{"compound": "InNi2Zr2", "space_group": "P4/mbm", "method": "GGA-PBEsol", "density of states within about 0.2 eV of the Fermi level [states/eV per atom]": 0.656}
{"compound": "Ta3NbC4", "space_group": "Cmmm", "method": "GGA-PBEsol", "density of states within about 0.2 eV of the Fermi level [states/eV per atom]": 0.324}
{"compound": "rock-salt InN", "space_group": "Fm-3m", "method": "GGA-PBEsol", "remark": "doubtful", "density of states within about 0.2 eV of the Fermi level [states/eV per atom]": 0.016}
{"compound": "SnBaNa2O4", "space_group": "P-6m2", "method": "r2SCAN meta-GGA", "density of states within about 0.2 eV of the Fermi level [states/eV per atom]": 0.081}
{"compound": "CuCr2S4", "space_group": "P2/m", "method": "DFT-LDA", "density of states within about 0.2 eV of the Fermi level [states/eV per atom]": 0.582, "spin polarisation near the Fermi level [%]": 87.47, "largest spin moment on one atom [μB]": 2.412}
{"compound": "PdFeAs", "space_group": "P-62m", "method": "GGA-PBE", "remark": "not the ground state", "density of states within about 0.2 eV of the Fermi level [states/eV per atom]": 1.130, "spin polarisation near the Fermi level [%]": -60.43, "largest spin moment on one atom [μB]": 2.657}
{"compound": "Ga3NPAs", "space_group": "P3m1", "system": "(11-20)-plane biaxial strain: +1.2%", "method": "GGA-PBEsol", "density of states within about 0.2 eV of the Fermi level [states/eV per atom]": 0.086, "energy relative to the unstrained cell [meV/atom]": 2.652, "mean in-plane stress, positive in tension [GPa]": 2.036}
{"compound": "ZrCo2Si2", "space_group": "I4/mmm", "system": "+2% equibiaxial strain in (001), other strain components zero", "method": "r2SCAN meta-GGA", "density of states within about 0.2 eV of the Fermi level [states/eV per atom]": 0.503}
{"compound": "MoWGeSi3", "space_group": "Amm2", "system": "-2.25% strain along the [010] axis, no transverse cell relaxation", "method": "optB88-vdW", "remark": "doubtful", "density of states within about 0.2 eV of the Fermi level [states/eV per atom]": 0.120}
{"compound": "RuCoNiSi6", "space_group": "P3m1", "method": "DFT-LDA", "density of states within about 0.2 eV of the Fermi level [states/eV per atom]": 0.337}
{"compound": "BiMg", "space_group": "P-6m2", "system": "+2% equibiaxial strain in (0001), other strain components zero", "method": "RPBE", "density of states within about 0.2 eV of the Fermi level [states/eV per atom]": 0.535, "mean Fermi velocity [10⁵ m/s]": 9.793}
{"compound": "Cu2NF", "space_group": "P-4m2", "system": "(001)-plane biaxial strain: +3%", "method": "SCAN", "density of states within about 0.2 eV of the Fermi level [states/eV per atom]": 0.345, "mean Fermi velocity [10⁵ m/s]": 3.489}
{"compound": "WHfB", "space_group": "P3m1", "system": "in the unit cell of HfWC", "method": "WC", "density of states within about 0.2 eV of the Fermi level [states/eV per atom]": 0.709, "mean Fermi velocity [10⁵ m/s]": 3.608}
{"compound": "W7Ta", "space_group": "C2/m", "system": "(001)-plane biaxial strain: -0.75%", "method": "BLYP", "density of states within about 0.2 eV of the Fermi level [states/eV per atom]": 0.419}
{"compound": "NbSi2CGe2", "space_group": "P3m1", "method": "DFT-LDA", "density of states within about 0.2 eV of the Fermi level [states/eV per atom]": 0.416}
{"compound": "Hf2Zr2C3N", "space_group": "R3m", "system": "+0.75% uniaxial strain along [0001]", "method": "DFT-LDA", "density of states within about 0.2 eV of the Fermi level [states/eV per atom]": 0.161}